Computed values

CoNi in Imma was studied in MACE-MPA-0 (machine-learned potential), where its configurational energy (R3̄m ordering taken as zero) equals -1.870 meV/atom. Within PBE, CoCu in P4/mmm (remark: doubtful: it includes the strain energy of another functional's geometry) is found to have a configurational energy (R3̄m ordering taken as zero) of 34.99 meV/atom.